OsAl (Pm-3m), P_i center, P at its preferred site, with 2 Al and 4 Os in its coordination shell / DFT-r2SCAN / minimum P-Al distance: 2.14 Å / minimum P-Os distance: 2.20 Å / P offset from the nearest ideal Al position: 1.50 Å
Sb-for-Ta substitution in amorphous TaC, site average / DFT-r2SCAN (remark: not checked against measurements; a learned potential made the glass; other atoms move most in some hops; sites were chosen for an easy hop of the host's atom) / migration barrier into a neighboring Ta vacancy: 0.83 eV / relative activation energy for vacancy hopping vs Ta (barrier difference less binding): -1.32 eV